Calculated properties

Task: estimate the r2SCAN result for BeIn6Te4 (P63mc).
Answer: magnetic moment per atom 0.00 μB/atom

Task: estimate the r2SCAN result for Pa2Fe3Co (Cmcm).
Answer: magnetic moment per atom 0.00 μB/atom

Q: What does r²SCAN+U give for MoSr₂O₄ (#71) (remark: the magnetic order is undecided)?
A: The magnetic moment per atom is 0.00 μB/atom.

Task: estimate the r²SCAN+rVV10 result for Li3LuAt6 (C2/m).
Answer: magnetic moment per atom 0.00 μB/atom

Task: estimate the r2SCAN result for spinel Al₂CdS₄.
Answer: magnetic moment per atom 0.00 μB/atom

Task: estimate the r²SCAN+rVV10 result for Li7N2H (R-3m).
Answer: magnetic moment per atom 0.00 μB/atom

Q: What does r²SCAN+rVV10 give for W₂AlTlO₈ (#164)?
A: The magnetic moment per atom is 0.00 μB/atom.

Q: What does r2SCAN give for Zr₅Li₄N₇ (#164)?
A: The magnetic moment per atom is 0.00 μB/atom.

Q: What does r2SCAN give for PtNiFe₂ (#123)?
A: The magnetic moment per atom is 1.78 μB/atom.

Q: What does r²SCAN+rVV10 give for GaSi₂Se (#156)?
A: The magnetic moment per atom is 0.00 μB/atom.

Task: estimate the r2SCAN result for Re₄CN (#187).
Answer: magnetic moment per atom 0.00 μB/atom

Q: What does r2SCAN give for Zn₃CaO₄ (#31)?
A: The magnetic moment per atom is 0.00 μB/atom.

Q: What does r2SCAN give for rock salt ScP (#225)?
A: The magnetic moment per atom is 0.00 μB/atom.

Task: estimate the HSE06 result for TaAlZn₂N₄ (#7).
Answer: magnetic moment per atom 0.00 μB/atom

Task: estimate the r2SCAN result for Mo₄TaTiSc₄C₁₀ (#160).
Answer: magnetic moment per atom 0.00 μB/atom

Q: What does PBEsol give for AlHf2TaO8 (I-42m)?
A: The magnetic moment per atom is 0.00 μB/atom.

Task: estimate the r²SCAN+rVV10 result for ThK₂S₃ (#12).
Answer: magnetic moment per atom 0.00 μB/atom

Q: What does r²SCAN+rVV10 give for Al₂MgAs₂Se (#31)?
A: The magnetic moment per atom is 0.00 μB/atom.

Q: What does r²SCAN+rVV10 give for CdBaSbF (#129)?
A: The magnetic moment per atom is 0.00 μB/atom.

Q: What does r2SCAN give for GaBaO₃ (#63)?
A: The magnetic moment per atom is 0.00 μB/atom.

Q: What does r2SCAN give for AlBaGe (#194)?
A: The magnetic moment per atom is 0.00 μB/atom.

Q: What does rev-vdW-DF2 give for Sn₄Ge₄SeS₇ (#6)?
A: The magnetic moment per atom is 0.00 μB/atom.

Task: estimate the r²SCAN+U result for Cr₂NiGeO₆ (#146).
Answer: magnetic moment per atom 0.00 μB/atom

Q: What does r²SCAN+rVV10 give for wurtzite HgS (P63mc)?
A: The magnetic moment per atom is 0.00 μB/atom.

Q: What does r2SCAN give for Ta3B2N (Cmmm)?
A: The magnetic moment per atom is 0.00 μB/atom.

Task: estimate the r2SCAN result for Zn₂Ni (#71).
Answer: magnetic moment per atom 0.00 μB/atom

Q: What does r2SCAN give for AlGa₃Cu₃ (#164)?
A: The magnetic moment per atom is 0.00 μB/atom.

Task: estimate the r²SCAN+rVV10 result for Pt₃LaSe₄ (#223).
Answer: magnetic moment per atom 0.00 μB/atom

Task: estimate the r²SCAN+rVV10 result for TlPF₆ (#166).
Answer: magnetic moment per atom 0.00 μB/atom

Q: What does r2SCAN give for Pb₄HgPd₃Na (#191)?
A: The magnetic moment per atom is 0.00 μB/atom.

Task: estimate the r2SCAN result for CdBiBa₂O₆ (#148).
Answer: magnetic moment per atom 0.00 μB/atom

Q: What does r2SCAN give for Cu₂ZrHf (#1)?
A: The magnetic moment per atom is 0.00 μB/atom.